formula; symmetry; system; functional; DMFT magnetic-ion character of the band-edge states (lesser of the two edge values, 0 if there is no gap or a broad band defines it) [%]
orthorhombic NiFe₂Se₃; Cmme, orthorhombic; double counting: fixed, kelvin: 600; PBEsol+DMFT at 600 K with a fixed double counting; 0.00
orthorhombic La₃Co₄Ni₁₁; Cmmm, orthorhombic; double counting: fixed, bands: pbesol, kelvin: 600; PBEsol+DMFT at 600 K with a fixed double counting; 0.00
Nb2Mo2C3; C2/m; -; r2SCAN+DMFT at 600 K with a fixed double counting; 0.00
cubic Mg₃MnO₄; Pm-3m, cubic; double counting: following, bands: pbesol, kelvin: 600; PBEsol+DMFT at 600 K; 0.00